Computed values

## Ba₂Zn₂Ga (C2/m)
r²SCAN results
average Ba Bader charge: 1.06 e
average Zn Bader charge: -0.67 e
average Ga Bader charge: -0.78 e

## cubic Laves phase HoIr₂
r²SCAN results
average Ho Bader charge: 1.64 e
average Ir Bader charge: -0.82 e

## YbTaO₄ (C2/c)
r²SCAN results
average Yb Bader charge: 2.23 e
average Ta Bader charge: 2.96 e
average O Bader charge: -1.30 e

## LiSrN (Pnma)
r²SCAN results
average Li Bader charge: 0.84 e
average Sr Bader charge: 1.34 e
average N Bader charge: -2.19 e